crystal & space group & system & method & remark & result \\
\hline
indium mononitride (InN) & P63mc, no. 186 & cleavage fracture on (10-10) planes, wurtzite, cleaved across the 2.05 Å interlayer spacing, mixed In/N termination on both faces & r2SCAN meta-GGA & on a k-mesh that may miss the band edges & computed band gap at a rigid opening of 0.15 Å 0.00 eV; computed band gap at a rigid opening of 0.3 Å 0.00 eV; computed band gap at a rigid opening of 0.45 Å 0.00 eV; computed band gap at a rigid opening of 0.6 Å 0.00 eV; computed band gap at a rigid opening of 0.8 Å 0.00 eV; computed band gap at a rigid opening of 1.05 Å 0.00 eV \\
a single Ti adatom on W(211) & - & - & transition-state theory on r²SCAN+rVV10 with PBEsol's prefactor & this method missed its lab check on barriers; the program warned about an electronic state; the slab's magnetism may be an artefact & k_hop per path along the easiest direction (T = 25 °C) 1400 s⁻¹; k_hop per path along the easiest direction (T = 100 °C) 110000 s⁻¹; k_hop per path along the easiest direction (T = 250 °C) 1.6e+07 s⁻¹; k_hop per path along the easiest direction (T = 400 °C) 2.5e+08 s⁻¹ \\
bulk GaF3 & R-3c & etch reaction GaF3(s) + pyridine(g) → GaF3(py)(g) (py = pyridine) & rev-vdW-DF2//r²SCAN+rVV10 & only r2SCAN+rVV10 has a lab check's verdict & overall reaction energy, normalized per atom removed 0.54 eV \\
SiH4(a) → SiH3(a) + H(a) on Si-terminated NiSi2(111) predosed to a coverage of 15.6 Ni atoms/nm² & - & cell cross-section 1.15 nm^2 & optB88-vdW//rev-vdW-DF2 & the same calculation in rev-vdW-DF2 missed its lab check on clean surfaces' barriers & intrinsic activation energy of the surface step, from the adsorbed reactant 0.03 eV; reverse reaction barrier with respect to separately adsorbed products 0.16 eV; saddle-point energy with respect to the gaseous reactant -1.24 eV \\
bixbyite diindium trioxide & Ia-3, no. 206 & Zn_{In}, C2 In site, charge state +3, 2 unpaired electrons, phonon scattering by free carriers neglected, 1e20 cm⁻³ defects, 300 K, relaxation-time approximation & HSE06 (partly with r²SCAN force constants) + T-matrix and Boltzmann transport & the same calculation in r2SCAN missed its lab check on dopants that give free carriers; the defect's scattering is probably a little low; leaves out scattering by the defect's spin or reorientation; rough, as an atom is too loosely held to be harmonic & frequency at which the cumulative κL reaches 50% of its total 1.2 THz; cutoff phonon mean free path for 50% accumulation of κ_lat 130 nm \\
amorphous Ga-Zn-O with Ga:Zn = 1:2 & - & O atom (bonded to 1 Ga and 3 Zn; 3.38 Å from the defect) at an O vacancy (charge 0; the missing O was bonded to 4 Zn; nearest metals Zn at 1.4 Å, Zn at 1.4 Å, Zn at 1.7 Å, Zn at 3.1 Å and Zn at 3.4 Å) & r2SCAN meta-GGA & not checked against measurements; a learned potential made the glass; with the core hole its sign may differ & initial-state chemical shift of the O 1s binding energy from its mean in the defect-free film 0.18 eV; initial-state ΔBE(O 1s) vs. the same atom without the defect -0.24 eV \\
Ir(111) with no preadsorbed species & - & band of the antisymmetric Ga-C stretch of CH3 bonded to Ga (one mode per cell) at the reacting site after the step GaMe3 → GaMe2* + Me*, supercell cross-section 1.0 nm² & r²SCAN+rVV10 & the product may have lower forms & average interatomic distance in the bonds that stretch 1.991 angstrom; Cartesian spring constant between the bonded atoms along the internuclear axis 8.8 eV/Å² \\
amorphous mixed oxide of indium, gallium and zinc in the atomic proportions 3:1:1 & - & In atom (bonded to 6 O; 3.53 Å from the defect) at an O vacancy holding two H (charge 0; as two H on metals; the missing O was bonded to 4 In; nearest metals In at 2.1 Å, In at 2.2 Å, In at 2.4 Å, In at 2.6 Å and In at 3.8 Å) & r2SCAN meta-GGA & not checked against measurements; a learned potential made the glass; the structure isn't a minimum in HSE06; with the core hole its sign may differ & initial-state chemical shift of the In 1s binding energy from its mean in the defect-free film -0.23 eV; initial-state ΔBE(In 1s) vs. the same atom without the defect -0.04 eV \\
Al2La & Fd-3m, no. 227 & Va_{Al}-O_{i} & r²SCAN + defect scattering theory & not checked against measurements & residual resistivity per atomic percent in the dilute limit 48.5 μΩ cm per at.% \\
single WSe2 sheet & - & one impact of a neutral 25 eV Ar atom, at normal incidence, aiming point 0.1 Å from the center of the largest gap between surface atoms, line of incidence 1.81 and 1.94 Å from two surface Se atoms, substrate at 0 K, depths relative to the highest substrate atom, positive into the substrate & r²SCAN molecular dynamics & one trajectory, not a mean & projectile depth at 1.2 fs -3.42 angstrom; projectile depth at 7.1 fs -2.77 angstrom; projectile depth at 13.1 fs -2.12 angstrom; projectile depth at 19.2 fs -1.48 angstrom; projectile depth at 26.1 fs -0.84 angstrom; projectile depth at 27.7 fs -0.71 angstrom \\
V-doped β-Ga2O3 (C2/m, 4.17% of Ga sites substituted, 1.6×10²¹ cm⁻³) & - & r2SCAN cell dimensions of the dopant-free crystal, periodic neutral dopants on 6-coordinate sites with O ligands, local point group m, spin-orbit effects excluded & r2SCAN meta-GGA & not checked against measurements & Ē_d,maj − EV of the lowest V d level in the CB 3.46 eV; minimum energy of the lowest spin-majority V d level in the CB, measured from the valence band maximum 3.43 eV; lowest majority-spin V d CB resonance, upper edge above Ev 3.48 eV; filling fraction of the lowest majority-spin V d level resonant with the conduction band 0.0 %; V contribution to the lowest V d level in the conduction band, majority-spin channel 86 % \\
interstitial H near the Al2O3/In-terminated InAs(001) interface & - & 1.0 Å into the InAs from interface 2, the lower cation-terminated (001) face of InAs against Al2O3, bonded to 1 O at charge +1, bonded to 1 In at charge -1 & TASK & one site in one model; one charge is only metastable; not converged with the cell's size; its depth differs with its charge; the same calculation in HSE06 missed its lab check & +1/-1 trap level above the InAs valence band edge 1.21 eV \\
amorphous In-Zn-O with In:Zn = 1:5 & - & Zn atom (with a share of the trapped electrons; neighbours O at 2.01, 2.08 and 2.15 Å; nearest metal In at 2.61 Å; 5.16 Å from the defect) at interstitial H (charge -1; as a hydroxyl; nearest metals Zn at 2.3 Å, Zn at 2.5 Å, Zn at 2.5 Å, Zn at 2.5 Å and In at 2.8 Å) & r2SCAN meta-GGA & such values missed their lab check; a learned potential made the glass; it may ionize in a larger cell; metals trap two of the electrons, and in HSE06 such forms are almost never as stable as charge +1; includes a lasting rearrangement of the glass & ⁶⁷Zn quadrupole coupling constant (C_Q) -15.4 MHz; EFG asymmetry parameter η 0.07 \\
4H-carborundum & - & C_{i}-C_{i}, lowest-energy configuration for each charge state & HSE06 hybrid DFT & not checked against measurements & thermodynamic transition level ε(+2/+1) relative to the valence band maximum at a hydrostatic volumetric strain of -1.5% 0.309 eV; thermodynamic transition level ε(+2/+1) relative to the valence band maximum at a hydrostatic volumetric strain of +1.5% 0.271 eV; (+2/+1) charge transition level above the VBM at -2% biaxial strain in the (001) plane 0.305 eV; (+2/+1) charge transition level above the VBM at +2% biaxial strain in the (001) plane 0.125 eV; ε(+2/+1) − E_VBM for the lowest-energy orientation under [100] uniaxial stress at -1% strain 0.200 eV; ε(+2/+1) − E_VBM for the lowest-energy orientation under [100] uniaxial stress at +1% strain 0.219 eV \\
dimerized Si(100) slab (2×1 reconstruction, one terminal H per dimer atom) & - & band of the antisymmetric N-C stretch of CH2 bonded to C and N (mixed with the rock of CH3 bonded to C; rock of CH2 bonded to C and N; 6 modes per cell) at the reacting site after the step Si-H* + Hf(NEt2)4 → Si-Hf(NEt2)3* + HNEt2, supercell cross-section 1.2 nm² & r²SCAN+rVV10 & the product may have lower forms & minimum harmonic wavenumber among the band's modes 1125 cm-1; upper end of the band's harmonic frequency range 1223 cm-1; harmonic infrared absorption frequency for surface-normal polarisation 1205 cm-1; harmonic wavenumber for an electric field parallel to the surface 1178 cm-1 \\
alpha-Al2O3 & R-3c & In on Al's site, in its lowest form at each charge & HSEsol & not checked against measurements & (+1/0) CTL above the VBM 0.21 eV; pressure coefficient of the (+1/0) transition level relative to the valence band maximum -6 meV/GPa; pressure coefficient of EC − ε(+1/0) 56 meV/GPa \\